First-principles data

O4SnTi (I-4m2), (1 0 0)-oriented surface, 3.8 Å film by GGA-PBEsol → average distance from each atom to its closest neighbor 1.901 Å, extent of the slab's atomic coordinates along the surface normal 3.048 Å, minimum interatomic distance 1.776 Å